First-principles data

crystal	symmetry	system	method	result
As<sub>2</sub>Ga<sub>3</sub>P	#25	+3% biaxial strain parallel to (100), zero out-of-plane strain	LDA	calculated band gap 0.15 eV
Ag<sub>5</sub>Cl<sub>2</sub>NS<sub>4</sub>	#38	-	PBEsol	theoretical density 5.477 g/cm³; average nearest-neighbor distance 2.207 Å; a 7.122 Å; b 10.84 Å; unit-cell edge length c 5.911 Å; ⟨d<sub>NN</sub>⟩ (N site, 4-fold coordination) 1.865 Å
Ge<sub>2</sub>Si<sub>2</sub>TiW	#99	-	LAK	density of states N(E) averaged over approximately E<sub>F</sub> ± 0.2 eV 0.307 states/eV per atom
Ag<sub>4</sub>I<sub>5</sub>Na	#12	-	GFN1-xTB (tight binding)	electron band mass 0.26 m_e
Ba<sub>3</sub>O<sub>7</sub>Sn<sub>2</sub>	#139	-	rigid-ion Morse (force field)	volume per atom 15.4 A^3/atom
Mo<sub>5</sub>W	#10	uniaxial strain ∥ [100]: -0.5%	PBEsol	density of states N(E) averaged over approximately E<sub>F</sub> ± 0.2 eV 0.589 states/eV per atom; uniaxial stress σ (positive in tension) -1.466 GPa
AuBiV2O6	Pmm2	-	PBEsol	formation energy -1.64 eV/atom
LiNa<sub>3</sub>S<sub>4</sub>	#156	+1% (0001) biaxial strain	PBEsol	calculated band gap 1.19 eV
Cu2FeSSe2	P3m1	+2% uniaxial strain along [11-20]	r²SCAN	total magnetic moment per atom 0.45 Bohr magnetons per atom
Ba<sub>2</sub>CaO<sub>6</sub>W	#87	-	PET-OMAD-S (machine-learned potential)	Voigt–Reuss–Hill shear modulus 51.98 GPa; Hill Young's modulus E<sub>H</sub> 135.9 GPa; elastic tensor component C<sub>11</sub> 193.7 GPa; elastic tensor component C<sub>12</sub> 79.95 GPa; elastic tensor component C<sub>13</sub> 70.91 GPa; elastic tensor component C<sub>33</sub> 227.4 GPa
Mg4GeSiO8	P3m1	-	r²SCAN	electron band mass 0.44 m_e
CdMgO<sub>3</sub>Zn	#156	-2% (11-20) biaxial strain	LDA	electron band mass 0.21 m_e
MoSe<sub>2</sub>	-	2D sheet, -0.5% in-plane biaxial strain	revPBE	strain energy per atom 0.626 meV per atom; mean in-plane 2D stress (positive = tensile) -0.626 N/m
Cd<sub>4</sub>Mg<sub>3</sub>O<sub>7</sub>	#160	-	MACE-MPA-0 (machine-learned potential)	volume per atom 14.9 A^3/atom
Ag<sub>2</sub>Hf<sub>3</sub>La<sub>2</sub>O<sub>10</sub>	#139	with the lattice vectors of La<sub>2</sub>Ag<sub>2</sub>Ti<sub>3</sub>O<sub>10</sub>	LDA	average nearest-neighbor distance 2.010 Å; d<sub>avg</sub> (Hf site to first-shell neighbours) 1.955 Å
Ga<sub>2</sub>Sb<sub>2</sub>SeTe<sub>5</sub>	#8	with the lattice vectors of In<sub>2</sub>Sb<sub>2</sub>SeTe<sub>5</sub>	r2SCAN+rVV10	calculated band gap 0.21 eV